DFT results

crystal, case, theory, remark, result
amorphous indium gallium oxide with an atomic In:Ga ratio of 1:5, "O atom (bonded to 1 In and 2 Ga at 1.86 to 2.25 Å), defect-free, melt-quenched sample 1", r²SCAN with semicore states, such values missed their lab check; a learned potential made the glass, quadrupole coupling C_Q of ¹⁷O 4.02 MHz
amorphous InGaZnO4 of low density (5.53 g/cm³), "O atom (bonded to 3 In at 2.09 to 2.17 Å), defect-free, quenched sample 1", DFT (r2SCAN), such values missed their lab check; a learned potential made the glass, quadrupole coupling C_Q of ¹⁷O 5.92 MHz; field-gradient asymmetry η 0.12
amorphous In-Zn oxide (In:Zn = 1:3), "O atom (bonded to 1 In and 3 Zn; 3.34 Å from the defect) at an O vacancy (charge 0; the missing O was bonded to 3 In and 1 Zn; nearest metals In at 2.0 Å, In at 2.0 Å, In at 2.7 Å, Zn at 2.7 Å and Zn at 2.9 Å)", HSE06 on r²SCAN geometries, such values missed their lab check; a learned potential made the glass; it may ionize in a larger cell, quadrupole coupling C_Q of ¹⁷O -2.54 MHz
a-InGaZnO (In:Ga:Zn = 3:1:1), "O atom (neighbours Zn at 1.99 Å (which has 4 O), In at 2.12 Å (6 O), In at 2.16 Å (5 O), In at 2.34 Å (5 O); 2.47 Å from the defect) at interstitial H (charge -1; as H on metal; nearest metals In at 1.9 Å, In at 2.1 Å, In at 2.9 Å, In at 3.2 Å and In at 3.7 Å)", LAK on r²SCAN geometries, such values missed their lab check; a learned potential made the glass; usually not the lowest form at this charge; includes a lasting rearrangement of the glass, quadrupole coupling C_Q of ¹⁷O 4.24 MHz; field-gradient asymmetry η 0.10
a-InGaZnO (In:Ga:Zn = 2:2:1), "O atom (bonded to 2 In and 1 Ga; 3.88 Å from the defect) at interstitial H (charge +1; as a hydroxyl; nearest metals Ga at 2.3 Å, Ga at 2.5 Å, Ga at 2.6 Å, In at 2.7 Å and In at 3.5 Å)", DFT (r2SCAN), such values missed their lab check; a learned potential made the glass; includes a lasting rearrangement of the glass, quadrupole coupling C_Q of ¹⁷O 6.59 MHz; field-gradient asymmetry η 0.33
a-InGaZnO (In:Ga:Zn = 5:1:3), "O atom (bonded to 3 In and 1 Zn at 1.92 to 2.23 Å), defect-free, melt-quenched sample 2", HSE06 on r²SCAN geometries, such values missed their lab check; a learned potential made the glass, quadrupole coupling C_Q of ¹⁷O -0.79 MHz
a-InGaZnO (In:Ga:Zn = 3:1:2), "O atom (bonded to 1 In and 3 Zn; 3.39 Å from the defect) at interstitial H (charge +1; as a hydroxyl; nearest metals In at 2.5 Å, Zn at 2.5 Å, Zn at 2.5 Å, Ga at 2.7 Å and Ga at 3.0 Å)", HSE06 on r²SCAN geometries, such values missed their lab check; a learned potential made the glass, quadrupole coupling C_Q of ¹⁷O 2.70 MHz
amorphous indium zinc oxide with an atomic In:Zn ratio of 1:5, "O atom (bonded to 3 In and 1 Zn; 3.94 Å from the defect) at interstitial H (charge +1; as a hydroxyl; nearest metals Zn at 2.4 Å, Zn at 2.4 Å, Zn at 2.6 Å, Zn at 2.7 Å and Zn at 2.7 Å)", DFT (r2SCAN), such values missed their lab check; a learned potential made the glass, quadrupole coupling C_Q of ¹⁷O 3.29 MHz; field-gradient asymmetry η 0.71